Computed values

According to DFT (r2SCAN), chalcopyrite Ga₂AsP (I-42d, No. 122) (remark: without LO-TO splitting) has a maximum zone-center phonon frequency (no LO-TO splitting) of 369 cm-1.